Simulation summary

crystal & space group & method & constant-volume specific heat (Cv, 298 K) [J/g·K] \\
\hline
Ni3P2Se8 & P-3m1 & r²SCAN+rVV10 & 0.340 \\
MnScGaS4 & Pnma & r²SCAN & 0.531 \\
Rb$_{2}$NaP & P6$_{3}$/mmc, hexagonal & r²SCAN+rVV10 & 0.432 \\
RbZn$_{2}$(BO$_{3}$)Cl$_{2}$ & R32, rhombohedral & r²SCAN & 0.502 \\
MnZr$_{4}$(PO$_{4}$)$_{6}$ & R$\bar{3}$, rhombohedral & r²SCAN+U & 0.578 \\
NaHF$_{2}$ & Pnnm, orthorhombic & r²SCAN & 1.09 \\
GeO$_{2}$ & I$\bar{4}$m2, tetragonal & r²SCAN & 0.499 \\
Zn$_{2}$SiO$_{4}$ & R$\bar{3}$, rhombohedral & r²SCAN & 0.549 \\
Ag$_{2}$SnCl$_{6}$ & R$\bar{3}$, rhombohedral & r²SCAN+rVV10 & 0.388 \\
K2NiF4-type Cs2CdCl4 & I4/mmm & r²SCAN+rVV10 & 0.326 \\
Ac4O2S3F2 & P-3m1 & r²SCAN & 0.232 \\
ZnO & P3m1, trigonal & r²SCAN & 0.490 \\
BaMgPF & P4/nmm, tetragonal & r²SCAN & 0.431 \\
TlHg$_{5}$Cl$_{11}$ & C2/m, monoclinic & r²SCAN+rVV10 & 0.253 \\
PbHo2S4 & Pnma, #62 & r²SCAN & 0.246 \\
SrCa$_{5}$S$_{6}$ & C2/m, monoclinic & r²SCAN & 0.577 \\
KSmPdO$_{3}$ & C2/m, monoclinic & r²SCAN & 0.368 \\
perovskite YRuO$_{3}$ & - & r²SCAN & 0.406 \\
Mg$_{4}$NF$_{5}$ & C2/m, monoclinic & r²SCAN & 0.967 \\
HgZnS$_{2}$ & Pmc2$_{1}$, orthorhombic & r²SCAN & 0.279 \\
BaLa$_{2}$F$_{8}$ & C2/m, monoclinic & r²SCAN & 0.436 \\
SrV$_{2}$O(PO$_{4}$)$_{2}$ & Pnma, orthorhombic & r²SCAN+U & 0.593 \\
defect stannite ZnGa$_{2}$Se$_{4}$ & I$\bar{4}$2m, tetragonal & r²SCAN & 0.316 \\
CdSiAsP & I2$_{1}$2$_{1}$2$_{1}$, orthorhombic & r²SCAN & 0.357 \\